## orthorhombic La$_{4}$Co$_{2}$Ag in Cmcm
r2SCAN results
ε$_{2}$^inter(3 eV): 13
ε$_{2}$^inter(5 eV): 5.4

## monoclinic Y$_{2}$Ir$_{2}$In in C2/c
r2SCAN results
ε$_{2}$^inter(3 eV): 15
ε$_{2}$^inter(5 eV): 7.5